InN in F-43m by HSE06 => calculated band gap 0.54 eV; vs expt.: band gap 0.61 eV (zincblende, direct)
NbS2, sheet by PBEsol (remark: without LO-TO splitting) => highest zone-center phonon frequency 389 cm-1
ordered NiGe0.5Si0.5 in P21, No. 4, +1% biaxial strain in the (001) plane by PBEsol => longest distance from Si to its first shell of neighbours 2.892 Å, strain normal to the (001) plane -1.398 %
NaBiHf2O6 in R3 by MACE-MPA-0 (machine-learned potential) => volume 13.8 Å³/atom
CoMgAl4O8 in F-43m, No. 216 by rigid-ion Morse (force field) => bulk modulus 209 GPa
TiTaNbN3 in Imm2 by SevenNet-0 (machine-learned potential) => lowest optical phonon at the zone centre (negative if imaginary) -121.0 cm⁻¹
MgZn3O4 in P3m1, -0.8% biaxial strain in the (0001) plane by WC => hole mass (harmonic mean over directions) 0.630 m_e
Mg2TiSiO6 in R3, No. 146, +3% uniaxial strain along [0001] by MACE-MPA-0 (machine-learned potential) => lowest optical phonon at the zone centre (negative if imaginary) 203.8 cm⁻¹
TiCoCu2 in Pmmm, No. 47 by PBE => net magnetic moment 0.10 μB/atom
ordered Cd0.5Hg0.5S in R3m, No. 160, +0.5% uniaxial strain along [11-20] by Stillinger-Weber (force field) => energy relative to the unstrained cell 0.175 meV/atom, uniaxial stress, positive in tension 0.436 GPa
HfCo2PdSi4 in Pm, No. 6, -1.5% biaxial strain in the (010) plane by PBE => longest distance from Si to its first shell of neighbours 3.057 Å, strain normal to the (010) plane 2.189 %
ordered In0.25Ga0.75Se in P3m1, No. 156 by LDA => formation energy -0.53 eV/atom
HfNb2N3 in P-3m1 by LDA => volume 10.8 Å³/atom
Co3Ni2Si10 in C2/m, No. 12, +2% uniaxial strain along [001] by PBE => density of states within about 0.4 eV of the Fermi level 0.239 states/eV per atom, energy relative to the unstrained cell 4.060 meV/atom, uniaxial stress, positive in tension 4.555 GPa
Sr3Hf2PbO9 in P-3m1, No. 164 by PBEsol => volume 14.1 Å³/atom
BiSbTe3, ultrathin sheet by HSE06@PBE => electron affinity 4.08 eV